First-principles data

crystal, symmetry, functional, result
Bi₂₄V₂O₄₁ (bismuth vanadium oxide), C2, r2SCAN meta-GGA, shear elastic modulus 28 GPa; E-modulus 72 GPa
BeSi₂CN₂, Cmc2₁, HSE06 hybrid DFT, volume 8.9 Å³ per atom